Crystal, Symmetry, System, Theory, Remark, Result
amorphous In-Zn-O with In:Zn = 1:2, -, "O atom (bonded to 1 In and 3 Zn at 1.99 to 2.24 Å), undefected host, quenched structure no. 6", r2SCAN, such values missed their lab check; a learned potential made the glass, ¹⁷O quadrupolar coupling constant C_Q 2.28 MHz; EFG asymmetry parameter η 0.27
a-In–Ga–Zn–O with cation ratio In:Ga:Zn = 1:2:1, -, "Ga atom (neighbours O at 1.83, 1.86 and 1.92 Å; H at 1.54 Å; nearest metal In at 3.09 Å; 1.54 Å from the defect) at an O vacancy holding two H (charge 0; as two H on metals; the missing O was bonded to 2 Ga and 1 Zn; nearest metals Ga at 1.7 Å, Zn at 2.6 Å, Ga at 2.6 Å, Ga at 3.1 Å and Ga at 3.1 Å)", HSE06 on r²SCAN geometries, such values missed their lab check; a learned potential made the glass; includes a lasting rearrangement of the glass, nuclear quadrupole coupling constant C_Q of ⁷¹Ga -26.4 MHz; EFG asymmetry parameter η 0.60
MgO, Fm-3m, "Bi on Mg's site, charge +1", PBEsol (partly with r²SCAN force constants) + T-matrix, not checked against measurements; the defect's scattering is probably a little low; a charged defect's resonance can depend on the cell's size, "ν_res, lowest resonant scattering frequency of phonons, sharp or broad, from phase shifts 3.2 THz"
a-HfO2 on a-Al2O3, -, Al atom (bonded to 4 O at 1.72 to 1.93 Å; 2.7 Å from the defect's centre; 5.1 Å into the amorphous Al2O3 from the other interface) at an O vacancy (charge +2; 4.2 Å into the amorphous Al2O3 from the interface) in a stack, PBEsol ΔSCF on HSE06 geometries, atoms' shifts narrowly missed their lab check; one small model of the interface; includes a wider rearrangement of the stack; the frozen core made Al's shifts 12% off in test molecules, "Al 2p chemical shift from the average binding energy in the bulk-like region of the amorphous Al2O3 in the absence of the defect 0.68 eV; initial-state component of the Al 2p binding-energy shift, referenced to the average peak position inside the pristine a-Al2O3 0.69 eV; final-state term in ΔEB(Al 2p), taking the interior mean of the defect-free amorphous Al2O3 as zero -0.01 eV"
Ge, "Fd-3m, no. 227", "ordered alloy with C substituting for 1 of 16 Ge atoms, Ge15C (F-43m), uncharged cell, stretched in the [111] direction with all other strains free to relax", r2SCAN, -, σ_true at 1% tensile strain 1.46 GPa; σ_true at 2.5% tensile strain 3.57 GPa; σ_true at 5% tensile strain 6.80 GPa; σ_true at 7.5% tensile strain 9.45 GPa; σ_true at 10% tensile strain 11.0 GPa; σ_true at 12.5% tensile strain 11.5 GPa
"ZrO2:Ce (Pca2₁, Ce on 12.5% of cation sites)", -, "(001) film, -2% biaxial strain, Zr28Ce4O64 SQS cell, homogeneous polarization switching with polar and spacer layers interchanged", PBEsol, the same calculation in r2SCAN+rVV10 missed its lab check; real films switch at far lower fields, "homogeneous-switching coercive field from the path's steepest slope, forward 6.3 MV/cm; backward-switching intrinsic Ec, from the steepest gradient of the energy–polarization path 6.0 MV/cm"
"Ru(0001), with a quarter layer of O in hcp hollows (2×2)", -, "C atom (in CH3ClSi; bonded to 3 H and Si) of reacted SiMeCl3 (split into CH3ClSi (on O and Ru) and 2 × Cl (on Ru)), coverage 0.99 per nm²", r²SCAN+rVV10, other products may be lower, C-H bond distance 1.09 Å; C-Si bond distance 1.85 Å; vertical position with respect to the top non-H surface atom prior to adsorption 2.5 Å
amorphous Ga-Zn oxide (Ga:Zn = 2:1), -, "O atom (bonded to 1 Ga and 2 Zn at 1.84 to 1.97 Å), defect-free, quenched sample 8", HSE06 on r²SCAN geometries, such values missed their lab check; a learned potential made the glass, ¹⁷O quadrupolar coupling constant C_Q 3.70 MHz
SiHCl3 adsorbed on the Cl-precovered Si-terminated C54-TiSi2(111) surface (10.3 Cl/nm²), -, surface cell area 1.36 nm², rev-vdW-DF2, this method missed its lab check on clean surfaces; the surface itself rearranges; the layer rearranges into a lower form than its reference; the layer has a lower arrangement that the search missed; may include a further rebuilding of the surface, adsorption energy (negative values indicate binding) -0.40 eV
hexagonal La2O3, P-3m1, Li on La's site, HSE06, this charge state isn't settled, "shortest Li–O separation, defect charge +2 1.95 Å; off-centre displacement of the Li atom at charge +2 0.72 Å; shortest Li–O separation, defect charge +1 1.97 Å; off-centre displacement of the Li atom at charge +1 0.72 Å; shortest Li–O separation, defect charge 0 1.99 Å; off-centre displacement of the Li atom at charge 0 0.59 Å"
Si, "Fd-3m, no. 227", "S substituting for Si at an undissociated screw dislocation, Burgers vector 1/2⟨110⟩, line along ⟨110⟩, core structure: glide set, reconstructed with a double period, one defect per 15.4 Å of line", HSE06 on r²SCAN geometries, "the same calculation in r2SCAN missed its lab check; the clean core has a lower form, which was corrected for", "defect–dislocation binding energy at EF = EV + 0.22 eV, positive for attraction 0.96 eV; defect–dislocation binding energy at EF = EV + 0.95 eV, positive for attraction 1.73 eV"
"Ru/o-Hf0.5Zr0.5O2/Ru stack in short circuit ((111)-oriented Pca2_1 film, (0001)-oriented metal)", -, "6 cation planes thick, ordered alloy, hcp Ru strained to the oxide's in-plane lattice, abrupt single-domain model, P relative to fluorite (cubic), top Ru electrode with its interface plane replaced by Al, P toward the top interface", TASK on r²SCAN+rVV10 geometries, not checked against measurements, out-of-plane electric field in the film (negative when opposite to the polarization) -2.3 MV/cm